According to DFT (PBEsol), ordered KSe$_{0.5}$S$_{0.5}$ in #186 (+4.5% (0001) biaxial strain, out-of-plane dimension fixed) has a lowest q = 0 optical phonon frequency ν$_{opt}$ (minus sign if imaginary) of 34.79 cm-1.

According to HSE06 hybrid DFT, AlGa$_{2}$N$_{2}$As in #156 (P = 6 GPa) has an average volume per atom of 13.7 A^3/atom.

At the sX-LDA level, cubic niobium-tin (-2% axial strain in the [111] direction) shows a D(E) averaged from about 0.2 eV below to about 0.2 eV above E$_{F}$ of 1.115 states/eV per atom.

At the DFT (PBEsol) level, Cs2TeN2 in R-3m shows a formation energy per atom of -0.64 eV per atom.